First-principles data

Task: estimate the HSE06 result for a substitutional Ti impurity at the Zr site in As1 Pd1 Zr1 (space group P31m, #157) (substitution level 1/9).
Answer: substitution energy 0.72 eV

Q: What does r²SCAN give for an ordered ZnSn0.5Ge0.5As2(100) slab (space group I-4, #82) (11.5 Å thick)?
A: The ionization energy is 5.20 eV.

Q: What does BEEF-vdW give for a neutral Ga monovacancy (5-fold site) in Ba1 Ga3 Si1 (space group I4mm, #107) (45-atom supercell, elemental reference states) (remark: doubtful: it includes the strain energy of another functional's geometry)?
A: The defect formation energy is 0.94 eV.

Q: What does r²SCAN give for Mo5 Ti4 (space group I4/mmm, #139)?
A: The volume is 16.0 Å³/atom.

Q: What does MACE-MPA-0 (machine-learned potential) give for Zr2CoGe (space group P21/m) (remark: without LO-TO splitting)?
A: The top optical phonon is 216 cm-1.

Q: What does GGA-PBEsol give for the (100) surface of MgZnO2 (space group P4/nmm) (9.0 Å film)?
A: The surface energy is 1.91 J/m2.

Q: What does vdW-DF-cx give for a substitutional P impurity at the Se site in Cs2 Pt3 Se4 (space group Fmmm, #69) (substitution level 1/16) (remark: doubtful: it includes the strain energy of another functional's geometry)?
A: The substitution energy is 0.87 eV.

Q: What does PBEsol+SOC give for a neutral vanadium monovacancy in N2 Rb1 V1 (space group Fd-3m, #227) (32-atom supercell) (remark: doubtful)?
A: The net spin moment of the cell is 0.332 μB and the largest spin moment on one atom is 0.036 μB.